Crystal	Space group	Case	Theory	Remark	Result
amorphous SiO2 with 4.1 OH per nm²	-	O atom (in a molecule with no bond to the surface; bonded to C; accepting 2 H bonds from O) of intact adsorbed hexafluoroacetylacetone (enol), coverage 0.69 per nm²	HSE06 ΔSCF on r²SCAN+rVV10 geometries	not checked against measurements; one small patch, and a learned potential made the glass; the surface is metastable, as it has a lower form	core-level O 1s binding-energy shift (relative to O bonded to C in gaseous Hhfac) -0.47 eV
a-InGaZnO₄ (cooling rate 270 K/ps)	-	O atom (neighbours Zn at 1.93 Å (which has 4 O), Zn at 1.98 Å (5 O), Ga at 2.07 Å (6 O), In at 2.11 Å (6 O)), defect-free quenched configuration #1	r²SCAN ΔSCF	not checked against measurements; a learned potential made the glass	XPS chemical shift ΔEb of the O 1s level relative to its mean in the defect-free film 0.56 eV
hexagonal La2O3	P-3m1	interstitial H next to interstitial O, charge +1, on the O site with 6 La at 2.73 Å, atom: O with 1 O at 1.47 Å and 4 La at 2.46 to 3.13 Å, bonded to the defect's own O	r²SCAN ΔSCF	such values missed their lab check	O 1s core-level shift relative to the same site in the perfect crystal 3.06 eV; O 1s BE shift referenced to the mean over O sites in the pristine host 2.79 eV; initial-state component of the oxygen 1s XPS chemical shift, referenced to the same crystallographic site in the defect-free host 2.54 eV; core-hole screening component of the oxygen 1s XPS chemical shift vs. the same crystallographic site in the defect-free crystal 0.52 eV
(2×1)-reconstructed Si₀.₅Ge₀.₅(100) with each dimer atom capped by a single H	-	O atom (bonded to 2 Si of the surface) of reacted RuO4 (split into O3Ru (on Ge and Si) and O (on Si)), at a coverage of 0.82/nm²	HSE06 ΔSCF on r²SCAN+rVV10 geometries	not checked against measurements; one random arrangement of the alloy; other products may be lower	chemical shift ΔEb of the oxygen 1s binding energy relative to oxygen bonded to ruthenium in RuO₄ vapour -3.69 eV